Calculated properties

compound	symmetry	system	functional	remark	hole effective mass (harmonic mean over directions) [m₀]
orthorhombic RaAg2SnS4	I222	-	SCAN+rVV10	-	0.505
trigonal InGaSSe	P3m1	two-dimensional (2D) nanosheet, 4L	rVV10	doubtful: the gap is so narrow that the bands may be inverted	1.315